crystal & symmetry & case & method & remark & result \\
\hline
amorphous InGaZnO4 (cooled at 270 K/ps) & - & O atom (bonded to 1 Ga and 2 Zn at 1.81 to 1.99 Å), defect-free, quenched sample 1 & LAK on r²SCAN geometries & such values missed their lab check; a learned potential made the glass & ¹⁷O quadrupole coupling constant (C_Q) 4.67 MHz \\
a-InGaZnO (In:Ga:Zn = 1:1:2) & - & O atom (bonded to 2 In, 1 Ga and 1 Zn; 3.39 Å from the defect) at an O vacancy holding one H (charge -1; as H on metal; the missing O was bonded to 2 In and 2 Zn; nearest metals Zn at 1.6 Å, In at 1.9 Å, Zn at 2.3 Å, In at 2.8 Å and Zn at 3.5 Å) & r²SCAN & not checked against measurements; a learned potential made the glass; metals trap two of the electrons, and in HSE06 such forms are almost never as stable as charge +1; without the cell's charged background, about 0.2 eV higher per unit of positive charge; with the core hole its sign may differ & O 1s XPS binding energy shift (initial-state approximation) referenced to the mean of all O sites in the defect-free film 0.14 eV; initial-state contribution to the O 1s binding energy shift, referenced to the same atom with no defect present -0.40 eV \\
a-InGaZnO (In:Ga:Zn = 4:1:1) & - & In atom (bonded to 5 O; 3.64 Å from the defect) at an O vacancy holding one H (charge -1; as H on metal; the missing O was bonded to 3 In and 1 Zn; nearest metals Zn at 1.6 Å, In at 2.1 Å, In at 2.2 Å, In at 3.6 Å and In at 3.7 Å) & r²SCAN & not checked against measurements; a learned potential made the glass; it may ionize in a larger cell; metals trap two of the electrons, and in HSE06 such forms are almost never as stable as charge +1; includes a lasting rearrangement of the glass; without the cell's charged background, about 0.2 eV higher per unit of positive charge; with the core hole its sign may differ & In 1s XPS binding energy shift (initial-state approximation) referenced to the mean of all In sites in the defect-free film -0.49 eV; initial-state contribution to the In 1s binding energy shift, referenced to the same atom with no defect present -0.09 eV \\
process WH₂F₂(g) + e⁻ → WH₂F(g) + F⁺(g) + 2e⁻ & - & - & PBE0-D3(BJ)//ωB97X-D3(BJ) & not checked against measurements; a ground state's spin is unsure & thermochemical onset at 0 K 23.11 eV \\
clean monoclinic ZrO₂(1̄11) slab & - & Cl atom (bonded to 2 Zr of the surface) of reacted SiHCl3 (split into Cl2HSi (on O and Zr) and Cl (on Zr)), adsorbed at a surface density of 0.75 × 10¹⁴ per cm² & r²SCAN ΔSCF on r²SCAN+rVV10 geometries & not checked against measurements; other products may be lower & chemical shift ΔE_b of the chlorine 2p3/2 binding energy relative to chlorine bonded to silicon in SiHCl₃ vapour -3.28 eV; ΔBE_initial(Cl 2p3/2) vs. Cl bonded to Si in SiHCl₃(g) -1.43 eV; final-state relaxation contribution to the Cl 2p3/2 chemical shift from chlorine bonded to silicon in the free SiHCl₃ molecule -1.85 eV \\
Ti(NH₃)Cl* → Ti(NH₃)* + Cl* on N/Ti-terminated TiN(100) & - & - & optB88-vdW//rev-vdW-DF2 & this method puts whole depositions too far uphill & energy of reaction with all species adsorbed separately 1.15 eV \\
BCl₃ adsorption complex on hydroxylated m-HfO₂(1̄11) (2.3 terminal OH/nm², 2.3 bridging OH/nm², 2.3 H₂O/nm²) & - & undissociated, 0.76 molecules/nm² & HSE06-D3//r²SCAN+rVV10 & not checked against measurements; partly dissociated, with a bond stretched by over 18%; a bond of the surface opens & energy of adsorption, negative when adsorption is favorable -2.20 eV \\
unpassivated, adsorbate-free Si(001) surface, 2×1 & - & reaction SnH4(g) → SnH3* + H* (dissociative adsorption) at neighbouring atoms of two dimers in one row (bare Si and bare Si), 2.36 nm² surface cell & HSE06-D3(BJ)//r²SCAN+rVV10 & not checked against measurements & ΔE_ads before reaction (negative if bound) -0.82 eV \\
SiO₂ in a low-density amorphous state & - & one H2O molecule & r²SCAN+rVV10 & not checked against measurements; the glass is a bond-switching model; in some cells what the saddle joins is unconfirmed, or a lower path may be missing, or the top is approximate, as no saddle converged, or one of the path's saddles is unconfirmed, so the barrier may be too low & energy barrier for permeation from the gas phase to the highest saddle point on the most favourable path through the glass, median across 5 simulation cells -0.26 eV; ZPE-corrected permeation barrier (highest point on the lowest-barrier path through the glass, relative to the free gas, median of 5 cells) -0.21 eV; median diffusion barrier over 5 cells (highest point on the lowest-barrier path through the glass, relative to the lowest-energy site) 0.28 eV; median ZPE-corrected diffusion barrier over 5 cells, from the most stable site to the highest point of the easiest path through the amorphous network 0.22 eV \\
clean Mo(110) surface & - & C atom (in C8H10O2Ru; bonded to O and Ru, and to 3 Mo of the surface; one of 2 alike) of reacted tricarbonyl(2,3-dimethylbutadiene)ruthenium (split into C8H10O2Ru (on Mo) and CO (on Mo)), adsorbed at a surface density of 0.89 × 10¹⁴ per cm² & PBEsol ΔSCF on r²SCAN+rVV10 geometries & not checked against measurements; other products may be lower & C 1s core-level shift (CLS), vacuum-referenced by adding the adsorbate-free surface's work function, from the C with bonded neighbors O and Ru in gaseous Ru(dmbd)(CO)₃ -3.49 eV \\
gas-phase reaction WF6 + HOSiH2OSiH2OH → W(OSiH2OSiH2OH)F5 + HF & - & path: proton relay through the neighboring OH; second reactant: a molecular model of a pair of neighbouring silanols; surface modeled: silica & ωB97X-D3(BJ) & - & activation entropy at 298 K and 1 bar relative to the separated reactants on the singlet surface -213.2 J/(mol K); zero-point vibrational energy contribution to the enthalpy of activation from separated reactants along the singlet path 4.5 kJ/mol \\
Ca-Ta co-doped wurtzite AlN with 8.33% Ca and 4.17% Ta on the cation sites & - & unstressed, disorder represented by a single Al₄₂Ca₄Ta₂N₄₈ quasirandom cell & HSE & not checked against measurements & lattice constant a 3.179 angstrom; cell length c 5.029 angstrom \\
gaseous (CH2SiH2)3 & - & name: 1,3,5-trisilacyclohexane & r²SCAN-D4//ωB97X-D3(BJ) & this method's mean absolute error is over its lab check's limit & vertical ionisation energy (VIE) 9.62 eV \\
F-terminated β-Ga₂O₃(010) (11.6 F/nm²) & - & reaction Ga* + 3 F* + 2 PMe3(g) → Ga vacancy + GaF3(PMe3)2(g) at a top Ga atom (originally bonded to 3 F and 2 O), 1.37 nm² surface cell & RPBE//r²SCAN+rVV10 & not checked against measurements; the surface is metastable, as it has a lower form & overall ΔE per removed atom 0.47 eV \\
TiC & Fm-3m & H migration by the interstitial mechanism & r²SCAN & not checked against measurements & E_m (3D diffusion, without ZPE) 0.59 eV; activation barrier for 3D migration including zero-point vibrational energy 0.38 eV \\
gaseous AlBr2I⁺ & - & doublet, cation of: dibromoiodoaluminium & ωB97X-D3(BJ) & - & harmonic normal-mode frequency no. 1 of 6 counted from the lowest 64 cm^-1; harmonic normal-mode frequency no. 2 of 6 counted from the lowest 91 cm^-1; harmonic normal-mode frequency no. 3 of 6 counted from the lowest 127 cm^-1; harmonic normal-mode frequency no. 4 of 6 counted from the lowest 216 cm^-1; harmonic normal-mode frequency no. 5 of 6 counted from the lowest 344 cm^-1; harmonic normal-mode frequency no. 6 of 6 counted from the lowest 617 cm^-1 \\